formula; symmetry; theory; remark; formation energy [eV per atom]
Ag2GeSTe2; Cmc2_1, #36; SCAN+rVV10; doubtful: it includes the strain energy of another functional's geometry; -0.08